Computed values

Calculations on a (110) slab of orthorhombic SiO2 (No. 20) (film 13.0 angstroms in thickness) with PBE0@PBE yield an E_vac − E_CBM of 3.6 eV. In the lab, SiO2 (amorphous) shows an electron affinity of 0.9 eV (298 K).
With PET-OMat-S (machine-learned potential), we obtain for orthorhombic TiNbGe2 (No. 65) a ΔHf of -0.3 eV per atom.
Calculations on TaWO4 (Cmmm) with PBE yield a ΔHf of -2.2 eV per atom.
With PBE, we obtain for V_Ir⁰ (8-fold site) in rhombohedral Mg2Ir4GaSb (No. 166) (32 atoms/cell) a mean outward relaxation of the nearest neighbours around the defect of -0.127 Å and a largest displacement of a host atom of 0.333 Å.
Calculations on a (001) slab of tetragonal ordered Sn0.5Ge0.5O2 (No. 113) (film 18.3 angstroms in thickness) with PBEsol yield an E_vac − E_CBM of 5.7 eV.
Calculations on a (110) slab of cubic Ni2AuBi (No. 225) (film 4.4 angstroms in thickness) with PET-MAD-S 1.6 (machine-learned potential) yield a surface energy γ of 0.6 J m-2.
With PBE, we obtain for a (100) slab of orthorhombic CSi2 (No. 44) (film 4.8 angstroms in thickness) a mean nearest-neighbor separation of 1.940 Å, a slab thickness between the outermost nuclei of 4.278 Å and a shortest interatomic contact of 1.815 Å.
With PBE, we obtain for a (110) slab of NaCl-type SnSb (film 4.3 angstroms in thickness) a density of electronic states g(E) within roughly 0.2 eV on either side of the Fermi level of 0.788 states/eV per atom.
Calculations on triclinic ordered Mg0.75Zn0.25SiN2 (No. 1) with PET-OMAD-S (machine-learned potential) yield a mean atomic volume of 11 A^3/atom.
Calculations on Pd_Rh in tetragonal Zr2Rh (No. 140) (1 out of 8) with PBEsol yield a substitution energy E_sub of 0.2 eV.
Calculations on O_i⁰ in O3-NaCoO2 (28-atom host supercell, chemical potentials taken from the elemental phases) with PBE (remark: doubtful: it includes the strain energy of another functional's geometry) yield an energy of formation of 2.5 eV.
Calculations on a (001) slab of rock-salt VC (No. 225) (film 14.4 angstroms in thickness) with revPBE yield a work function φ of 4.1 eV. Measurements on VC (Fm-3m) find a work function of 3.85 eV (298 K).
With r²SCAN, we obtain for the (11-20) surface of Al2NP (P3m1) (3.5 Å film) an E_vac − E_CBM of 3.0 eV.
With r²SCAN, we obtain for rhombohedral ordered Na0.5Li0.5BiO3 (No. 155) a calculated energy gap of 0.8 eV.
With PET-OMat-S (machine-learned potential), we obtain for an ultrathin sheet of trigonal WSSe (No. 164) (layer number N = 1) (remark: doubtful: it includes the strain energy of another functional's geometry) a ΔHf of -0.7 eV per atom.
With PET-OMAD-S (machine-learned potential), we obtain for a (001) slab of orthorhombic RuS2 (No. 58) (film 14.4 angstroms in thickness) a surface energy γ of 1.6 J m-2.